Calculated properties

Formula; Symmetry; Method; Shear modulus [GPa]; Young's modulus [GPa]; experimental value
Ca3Mn2O7; Cmc21; r2SCAN+U+rVV10; 88; 225; -
HgSn3SbP; Imm2; r2SCAN+rVV10; 21; 55; -
Ru2O5; C2/c; DFT-r2SCAN; 97; 245; -
Ca5Ge3H; I4/mcm; DFT-r2SCAN; 33; 80; -
Mn5Ni8Sn3; R-3m; r2SCAN+rVV10; 42; 116; -
Sr2Cu2CoO2S2; I4/mmm; DFT-r2SCAN; 45; 115; -
monticellite (CaMgSiO4); Pnma; DFT-r2SCAN; 59; 150; shear modulus = 55.2 GPa (monticellite (olivine), single crystal, 298 K, isotropic average)
TmYO2(O2); Cm; DFT-r2SCAN; 62; 165; -
Nb2S; C2/m; DFT-r2SCAN; 62; 161; -
Hf5NbN6; C2/m; DFT-PBEsol; 163; 411; -
Mo2MnB2; P4/mbm; DFT-r2SCAN; 191; 467; -
Ag2ZrSe3; C2/m; DFT-r2SCAN; 13; 35; -
Mn3WS6; R3; DFT-r2SCAN; 31; 79; -
Nd2W2C3; C2/m; DFT-r2SCAN; 99; 246; -
defect chalcopyrite CdAl2S4; -; DFT-r2SCAN; 23; 59; -
AgFeMo2O8; C2/c; r2SCAN+rVV10; 23; 57; -